Computed values

double perovskite Cs2NaLuCl6 by HSE06 hybrid DFT => theoretical smallest direct gap 6.87 eV
rhombohedral PaCF (R-3m) by HSE06 hybrid DFT => theoretical smallest direct gap 1.41 eV
B4TeSe3 (Pm) by HSE06+D3 => theoretical smallest direct gap 2.47 eV, mass per unit volume 5.08 g/cm^3
tetragonal LiCaH3 (I4/mcm) by HSE06 hybrid DFT => theoretical smallest direct gap 2.37 eV
trigonal YTh3N5 (P3m1) by HSE06 hybrid DFT => theoretical smallest direct gap 2.14 eV
orthorhombic YSI (Pmmn) by HSE06+D3 => theoretical smallest direct gap 3.40 eV, mass per unit volume 4.27 g/cm^3, energy relative to competing phases 24 meV/atom; vs experiment: YSI (hexagonal): density 4.03 g/cm³ (X-ray density)
SrAlH5 (Ama2) by HSE06 hybrid DFT => theoretical smallest direct gap 4.81 eV
orthorhombic Tl2Zn3Te4 (C222) by HSE06 hybrid DFT => theoretical smallest direct gap 0.97 eV
Pb2PtBr6 (P21/c) by HSE06 hybrid DFT => theoretical smallest direct gap 3.02 eV
cubic Ba3WO6 (Fm-3m) by HSE06 hybrid DFT => theoretical smallest direct gap 4.13 eV
orthorhombic InOI (Pmmn) by HSE06+D3 => theoretical smallest direct gap 2.50 eV, mass per unit volume 6.13 g/cm^3, energy relative to competing phases 34 meV/atom
LiYPtSn (F-43m) by DFT (PBEsol) => theoretical smallest direct gap 1.41 eV
Cd4Te3S (Pmm2) by HSE06 hybrid DFT => theoretical smallest direct gap 1.35 eV
monoclinic ordered Ba0.2Sr0.8O (C2/m) by r2SCAN meta-GGA => theoretical smallest direct gap 3.45 eV
monoclinic TbCuS2 (P2_1/c) by r2SCAN meta-GGA (remark: 4f levels left out) => theoretical smallest direct gap 1.49 eV
orthorhombic SrCdZnF6 (Cmcm) by r2SCAN meta-GGA => theoretical smallest direct gap 3.84 eV
CdInBr3 (Pnma) by HSE06 hybrid DFT => theoretical smallest direct gap 2.91 eV
Ba4Sb2Te (I-42d) by HSE06 hybrid DFT => theoretical smallest direct gap 1.58 eV
chalcopyrite AgInTe2 by HSE06 hybrid DFT => theoretical smallest direct gap 0.99 eV; vs experiment: smallest direct gap 1.12 eV (300 K, absorption)
tetragonal Sr2TeF2 (I4/mmm) by HSE06 hybrid DFT => theoretical smallest direct gap 3.49 eV
trigonal Cs3I2Cl (P-3m1) by HSE06 hybrid DFT => theoretical smallest direct gap 5.39 eV
orthorhombic PbCuBr3 (Cmcm) by HSE06 hybrid DFT => theoretical smallest direct gap 2.68 eV
monoclinic NaBa2VO5 (P2_1/m) by r2SCANh => theoretical smallest direct gap 3.12 eV, mass per unit volume 4.79 g/cm^3
Cs2YbI4 (I4/mmm) by r2SCAN+rVV10 => theoretical smallest direct gap 0.99 eV